1. barium chromate(V) (R-3m), strontium incorporated on the barium sublattice (6-fold site), 1 out of 6: r2SCAN spin polarization P close to the Fermi level 99.76 %, net spin magnetization integrated over the cell 4 μB, maximum spin magnetic moment on a single atom 0.807 μB